gaseous MoCl5(NiPr2), name: pentachloro(diisopropylamido)molybdenum by ωB97M-V//ωB97X-D3(BJ) (remark: not checked against measurements; spin-contaminated) -> vertical electron affinity (VEA) 3.79 eV, EA_ad 4.34 eV, vertical detachment energy (VDE) of the anion 4.65 eV